Calculated properties

crystal; case; functional; remark; solution energy (taking up rock-salt BaO and giving off monoclinic HfO2) [eV per Ba]; change on doping in the vacuum-level step (face near the dopants minus far face) [eV]
free-standing (1̄11) slab of monoclinic (P21/c) HfO₂ with 6 cation layers; clean film with 1 Ba on the Hf sublattice and 1 O vacancy per cell (A = 44 Å²), Ba in the cation layer nearest the vacuum; PBEsol on r2SCAN+rVV10 geometries; not checked against measurements; -1.125; -1.85